formula, symmetry, system, functional, remark, result
SnPd2Sc2, R-3m, "neutral antisite Sc on the Pd sublattice (Sc_Pd), 35-atom cell", r2SCAN+D3(BJ)-ATM, -, density of states within about 0.4 eV of the Fermi level 0.454 states/eV per atom
HfZr3O8, C222, "Y substituting for Zr (site 1 of 2), 1 in 12", DFT-HSE06, "doubtful: the run may have ended in a false, metastable or unconverged electronic or spin state", calculated widest gap near the Fermi level 5.283 eV; calculated gap between filled and empty levels 0.000 eV; largest spin moment on one atom 0.159 μB
NiPdTaTe3, -, "neutral Te vacancy (V_Te) (next to 3 Pd and 1 Ta) in a sheet, 36-atom cell", AM05, doubtful, work function 4.30 eV
In2PdSr2, -, "(001)-cut slab, about 11 Å thick (on the ordered crystal's own axes)", DFT-PBEsol, -, density of states within about 0.2 eV of the Fermi level 0.760 states/eV per atom
Hg2Be2STe3, Pmm2, -, DFT-r2SCAN, -, calculated widest gap near the Fermi level 0.537 eV; calculated gap between filled and empty levels 0.537 eV
W2VSnS8, Imm2, "neutral S vacancy (site 4 of 4), 24-atom cell, from the pure elements", r2SCAN+rVV10, -, formation energy -0.34 eV
cubic Laves phase Cr2Ta, -, "substitutional Fe impurity at the Ta site (Fe_Ta), 1 in 8", r2SCAN+rVV10, -, substitution energy 1.30 eV
Al8YCa3, P3m1, "substitutional Ti impurity at the Ca site (Ti_Ca) (next to 12 Al and 4 Ca), 1 in 9", r2SCAN+D3(BJ), -, density of states within about 0.4 eV of the Fermi level 0.500 states/eV per atom